First-principles data

Task: estimate the r2SCAN meta-GGA result for a neutral Ta vacancy (6-fold site) in Ta2NbN3 (space group P-6) (36-atom cell).
Answer: mean density of states in a window of roughly ±0.4 eV centred on EF 0.193 states/eV per atom

Task: estimate the r²SCAN+D3(BJ) result for InGa3P2Sb2 (space group Fmm2) (remark: doubtful: it includes the strain energy of another functional's geometry).
Answer: enthalpy of mixing ΔH_mix from the P-4m2 end members Ga2PSb and In2PSb 10.75 meV atom⁻¹

Experimentally, Nb (Im-3m) has a mean surface energy of 2.21 J/m² (at melting point, in vacuum, zero creep).
Task: estimate the r²SCAN+SOC result for the (001) surface plane of niobium (Nb) (space group Im-3m) (film 11.4 angstroms in thickness).
Answer: surface formation energy 2.49 J/m²

Task: estimate the PET-OMAD-S (machine-learned potential) result for Mg3CdHgSSe4 (space group Pm).
Answer: bulk modulus B 49 GPa

Task: estimate the LAK result for a neutral Ca vacancy in CaCl2 (space group Fm-3m) (24-atom cell, Cl-rich) (remark: doubtful: it includes the strain energy of another functional's geometry).
Answer: formation enthalpy 2.19 eV

Q: What does PBE+D3(BJ) give for a Cl dopant on a Se site (ClSe) in beta-gold monoselenide (sublattice concentration 1/18)?
A: The length of lattice vector a is 7.715 Å, the cell parameter along the b axis is 3.736 Å, the lattice parameter c is 6.537 Å, the ⟨dNN⟩ (dopant site, 3-fold coordination) is 2.504 Å and the change in average atomic volume is 0.238 %.

Task: estimate the DFT (PBEsol) result for AlFe2Co3 (space group P-3m1).
Answer: E_f -0.24 eV atom⁻¹

Task: estimate the DFT (PBE) result for the (11-20) surface of Pb2CGe (space group R3m) (6.2 Å film) (remark: doubtful: the cells may differ in a second way, such as a distortion that only some of them made, so their differences needn't come from the stated change).
Answer: ⟨dNN⟩ 2.187 Å, geometric slab thickness excluding atomic radii 5.431 Å and shortest interatomic contact 1.280 Å

Task: estimate the DFT (PBEsol) result for the (11-20) surface plane of Nb2CN (space group R-3m) (film 4.7 angstroms in thickness) (remark: doubtful: it includes the strain energy of another functional's geometry).
Answer: surface formation energy 3.11 J/m²

Task: estimate the DFT-LDA result for Ga substituting for Al in Al2Cu (space group Immm) (1 in 18) (remark: doubtful: it includes the strain energy of another functional's geometry).
Answer: energy of substitution 0.09 eV

In experiments on LiInSe2 (Pna21), the band gap is 2.83 eV (298 K).
Q: What does PBE0@PBE give for LiInSe2 (space group Pna21)?
A: The theoretical minimum direct energy gap is 3.132 eV.

Task: estimate the r2SCAN meta-GGA result for a 2D slab of germanium selenide (GeSe).
Answer: ionization potential 4.66 eV